crystal & symmetry & system & theory & result \\
\hline
Ca2CoNi3As4 & P-4m2 & neutral Co-on-As antisite (site 1 of 3), 30-atom cell & r²SCAN & average DOS within approximately ±0.4 eV of the Fermi level 0.465 states/eV per atom; spin polarization P close to the Fermi level -6.14 %; net spin magnetization integrated over the cell 7.797 Bohr magnetons; maximum local spin moment 1.930 Bohr magnetons \\
Pt$_2$RhSc & No. 12 & - & GGA-PBEsol & average DOS within approximately ±0.4 eV of the Fermi level 0.784 states/eV per atom; Voigt–Reuss–Hill shear modulus 118.9 GPa; Hill-averaged Young's modulus 303.2 GPa; ν$_H$ 0.275; longitudinal wave speed c$_L$ in a polycrystal 5.086 km/s; S-wave velocity of the polycrystalline material 2.834 km/s \\